Computed values

crystal; symmetry; case; method; remark; isotropic ⁶¹Ni hyperfine coupling a [MHz]
zinc-blende SiGe; F-43m; Ni on Si's site, an ordered alloy, charge -1, spin 1/2, about Cs symmetry, nucleus: Ni with 4 Ge at 2.29 to 2.35 Å, part of the defect and with the most spin; hybrid DFT (HSE06); "transition-metal guests' couplings missed their lab check; not the lowest state that a search found; not HSE06's ground state; much of the isotropic part may be the PAW potential's error; the orbital term is left out, and may be large"; 25.3